Calculated properties

a regular Ge-Ge bond near the interface of nitrided GeO2 on Ge(001), 1.1 Å into the Ge from interface 2, total charge 0, reaction: among the atoms of Ge-Ge + HF, a step that breaks Ge-Ge and F-H and forms Ge-H, Ge-H and Ge-F / r2SCAN+rVV10 (remark: one path at one site in one model; a more direct path may be much lower; not checked against measurements) / transition-state energy relative to the isolated neutral site and gas-phase HF 1.50 eV